| crystal | space group | functional | energy above hull [meV/atom] | cohesive energy [eV/atom] | density [g/cm³] | formation energy with spin-orbit coupling [eV/atom] |
|---|---|---|---|---|---|---|
| BaPbSnCl6 | P42nm, no. 102 | r2SCAN+rVV10 | 109 | 3.65 | 3.63 | -1.756 |